Computed values

In2MgSc3 in C2/m / r2SCAN / first-step mass gain due to Al uptake: 13.9 %
Sc2O in Fd-3m / r2SCAN / first-step mass gain due to Al uptake: 14.6 %
ZnFe in P4/mmm / r2SCAN / first-step mass gain due to Al uptake: 2.5 %